First-principles data

MgLaNi2P2 (space group P-3m1) by r2SCAN meta-GGA -> formation energy from the elements -0.96 eV/atom
TiTa2Mo (space group F-43m) by RPA@r²SCAN -> formation energy from the elements 0.01 eV/atom